First-principles data

| compound | system | functional | remark | polarisation switching barrier [meV per formula unit] |
|---|---|---|---|---|
| polar orthorhombic (Pca21) HfO2 | (001) film, 0% biaxial strain, lowest-barrier unconstrained switching path found, 32 f.u. | DFT-r2SCAN | not checked against measurements | 38.5 |